{"compound": "WNi5PtCu5", "space_group": "Cm", "method": "r2SCAN", "E_form [eV per atom]": 0.0}